MgZn2Se2Te (P3m1) / HSE06 / a-axis lattice constant 4.192 angstrom / lattice parameter c 20.65 angstrom / volumetric mass density 4.658 g cm⁻³ / average nearest-neighbour interatomic distance 2.538 angstrom
In2O3 (C2/m), -1.5% biaxial strain parallel to (001) / r2SCAN / a-axis lattice constant 13.49 angstrom / b-axis lattice constant 3.260 angstrom / lattice parameter c 8.409 angstrom / volumetric mass density 7.615 g cm⁻³ / average nearest-neighbour interatomic distance 2.128 angstrom / shortest bond length from In to its first coordination sphere 2.067 angstrom [observed: unstrained In2O3 (cubic, Ia-3): density 7.18 g/cm³ (298 K)]
Bi2PtPdO8 (P2/m), -1% biaxial strain parallel to (100) / PBEsol / a-axis lattice constant 4.858 angstrom / b-axis lattice constant 6.603 angstrom / lattice parameter c 4.795 angstrom / volumetric mass density 9.151 g cm⁻³ / average nearest-neighbour interatomic distance 2.027 angstrom / shortest bond length from O to its first coordination sphere 1.967 angstrom
Ga2In5PSb6 (R3m), -2% biaxial strain parallel to (0001) / r2SCAN / a-axis lattice constant 4.399 angstrom / lattice parameter c 77.89 angstrom / volumetric mass density 5.630 g cm⁻³ / average nearest-neighbour interatomic distance 2.678 angstrom / shortest bond length from In to its first coordination sphere 2.643 angstrom / maximum distance from In to its first-shell neighbors 2.842 angstrom
Bi2SnIn9 (P4/mmm), -0.5% biaxial strain parallel to (001) / r2SCAN / a-axis lattice constant 4.565 angstrom / lattice parameter c 15.91 angstrom / volumetric mass density 7.864 g cm⁻³ / average nearest-neighbour interatomic distance 3.229 angstrom / shortest bond length from Sn to its first coordination sphere 3.228 angstrom / maximum distance from Sn to its first-shell neighbors 3.421 angstrom
InCu2TlCl6 (R-3), -0.75% uniaxial strain parallel to [11-20] / HSE06 / a-axis lattice constant 6.738 angstrom / lattice parameter c 21.87 angstrom / volumetric mass density 3.837 g cm⁻³ / average nearest-neighbour interatomic distance 2.385 angstrom / shortest bond length from Cl to its first coordination sphere 2.255 angstrom / maximum distance from Cl to its first-shell neighbors 2.261 angstrom
BaSn3O4 (P-62c) / r2SCAN / a-axis lattice constant 7.699 angstrom / lattice parameter c 6.073 angstrom / volumetric mass density 5.938 g cm⁻³ / average nearest-neighbour interatomic distance 2.181 angstrom
Ni5Pt4 (C2/m), without spin polarization / PBEsol / a-axis lattice constant 8.268 angstrom / b-axis lattice constant 3.662 angstrom / lattice parameter c 7.857 angstrom / volumetric mass density 15.80 g cm⁻³ / average nearest-neighbour interatomic distance 2.568 angstrom
PbIn4 (P-3m1) / PBEsol / a-axis lattice constant 3.377 angstrom / lattice parameter c 13.50 angstrom / volumetric mass density 8.302 g cm⁻³ / average nearest-neighbour interatomic distance 3.294 angstrom
CdPb4S4Te (I4/m) / HSE06 / a-axis lattice constant 9.524 angstrom / lattice parameter c 5.982 angstrom / volumetric mass density 7.327 g cm⁻³ / average nearest-neighbour interatomic distance 2.798 angstrom / shortest bond length from Pb to its first coordination sphere 2.772 angstrom / maximum distance from Pb to its first-shell neighbors 3.343 angstrom
Cu6CoPt (P4/mmm), +2.4% biaxial strain parallel to (001) / PBEsol / a-axis lattice constant 3.722 angstrom / lattice parameter c 6.849 angstrom / volumetric mass density 11.12 g cm⁻³ / average nearest-neighbour interatomic distance 2.503 angstrom / shortest bond length from Cu to its first coordination sphere 2.477 angstrom / maximum distance from Cu to its first-shell neighbors 2.632 angstrom
Co8W3Nb (P-4m2) / r2SCAN / a-axis lattice constant 4.730 angstrom / lattice parameter c 6.703 angstrom / volumetric mass density 12.35 g cm⁻³ / average nearest-neighbour interatomic distance 2.486 angstrom